formula; symmetry; case; functional; remark; result
FeB4; Pnnm; (001) surface, 9.0 Å film; PBE; doubtful; "mean nearest-neighbour (NN) spacing 1.742 Å; extent of the slab's atomic coordinates along the surface normal 7.325 Å; shortest nearest-neighbor distance 1.636 Å"
bismuth; -; (11-20)-cut slab, thickness of about 12 Å, with substitution of the outermost Bi by In; PBE; -; "mean nearest-neighbour (NN) spacing 3.093 Å; z_max − z_min of the atomic positions 8.577 Å; substituent–host nearest-neighbor distance in the film 3.096 Å"
HZO; P21/m; (0 1 0) face, slab thickness = 7.2 Å; PBEsol; -; "mean nearest-neighbour (NN) spacing 2.006 Å; extent of the slab's atomic coordinates along the surface normal 5.656 Å; shortest nearest-neighbor distance 1.986 Å"
Co4Pd3; -; (100)-cut slab, approximately 10 Å thick, {211} in cubic notation, with platinum replacing the outermost palladium; PBEsol; -; "mean nearest-neighbour (NN) spacing 2.463 Å; z_max − z_min of the atomic positions 9.717 Å; substituent–host nearest-neighbor distance in the film 2.559 Å"
HfSnS2Se2; Pm; 2D sheet, 1L nanosheet; PBE+D3(BJ); -; "mean nearest-neighbour (NN) spacing 2.597 Å; z_max − z_min of the atomic positions 3.237 Å; a-axis lattice constant 3.683 Å; b lattice parameter 6.509 Å"
ZrTiBr2; P3m1; sheet, 1 layer; PBE+D3(BJ); -; "mean nearest-neighbour (NN) spacing 2.688 Å; z_max − z_min of the atomic positions 6.066 Å; a-axis lattice constant 3.341 Å"
TiWCN; P3m1; (11-20) face, slab thickness = 7.2 Å; LDA; -; "mean nearest-neighbour (NN) spacing 2.049 Å; extent of the slab's atomic coordinates along the surface normal 5.558 Å; shortest nearest-neighbor distance 1.931 Å"
Hf3CN2; Immm; (0 0 1) face, slab thickness = 4.8 Å; r2SCAN; -; "mean nearest-neighbour (NN) spacing 2.220 Å; extent of the slab's atomic coordinates along the surface normal 3.080 Å; shortest nearest-neighbor distance 2.209 Å"